Simulation summary

hafnium zirconium selenide HfZr$_{2}$Se$_{6}$ [No. 148], nanosheet, 2-layer stack / PBE+D3(BJ) / calculated bandgap energy: 0.30 eV
Ge1 O4 Sn1 [No. 14] / PBEsol0 / calculated bandgap energy: 2.76 eV
lead zirconate titanate 50/50 (Pb$_{2}$ZrTiO$_{6}$) [No. 107] / GW (G0W0 from PBE) / calculated bandgap energy: 2.91 eV
strontium sulphite (SrSO$_{3}$) [No. 11], (010) facet, 15.7 Å thick film / HSE06@PBE / calculated bandgap energy: 5.49 eV
magnesium selenide (MgSe), (11-20)-cut slab, roughly 8 Å in thickness, outermost Se sites occupied by Te / HSE06 / calculated bandgap energy: 3.56 eV
indium gallium antimonide InGaSb$_{2}$ [No. 156], (11-20) facet, 8.9 Å thick film / PBE+D3 / calculated bandgap energy: 0.94 eV; vs measured: bulk Ga0.5In0.5Sb (alloy, F-43m): band gap = 0.43 eV
Ge1 Mg4 Si1 [No. 123] / PBE0 / calculated bandgap energy: 1.12 eV
SnHfGe2 [R3m], (11-20) surface, 13.0 Å film / r2SCAN (remark: doubtful: the cells may differ in a second way, such as a distortion that only some of them made, so their differences needn't come from the stated change) / calculated bandgap energy: 0.00 eV
cadmium mercury telluride CdHgTe$_{2}$ [No. 160] / PBE+D3(BJ) (remark: doubtful: so small a gap may close between the k-points) / calculated bandgap energy: 0.05 eV
tin(IV) oxide (SnO$_{2}$) [No. 154] / HSE06 / calculated bandgap energy: 3.35 eV; vs measured: SnO2 (rutile, P42/mnm): band gap = 3.5 eV
zirconium titanium tin sulfide ZrTi$_{2}$SnS$_{8}$ [No. 3], nanosheet, 2-layer stack / HSE06 (remark: doubtful: the cells may differ in a second way, such as a distortion that only some of them made, so their differences needn't come from the stated change) / calculated bandgap energy: 1.06 eV
Al2 As3 Ga2 Sb1 [No. 35] / HSEsol / calculated bandgap energy: 1.00 eV
zinc aluminate spinel / HSE06@PBE / calculated bandgap energy: 5.95 eV
NaSrAs [P-62m], (10-10) surface, 20.2 Å film / WC / calculated bandgap energy: 0.70 eV
C2 Ga1 V1 [P6_3mc], (11-20) slab, 6.6 Å thick film / HSE06 / calculated bandgap energy: 1.26 eV
Ge1 Pb1 Sn2 [No. 156], (11-20) facet, 9.2 Å thick film / LDA / calculated bandgap energy: 0.00 eV